Simulation summary

titanium diboride [P6/mmm], dissolved Ir, chemical potentials bounded by the elemental phases or spontaneous vacancy formation, competing compounds not considered by RPBE on r²SCAN geometries (remark: the same calculation in r2SCAN missed its lab check; may not be converged with the cell's size; this route is in doubt) => equilibrium activation energy of diffusion by Ti vacancies, from its most stable site (Ti-rich) 9.79 eV, equilibrium activation energy of diffusion by Ti vacancies, from its most stable site (B-rich) 6.30 eV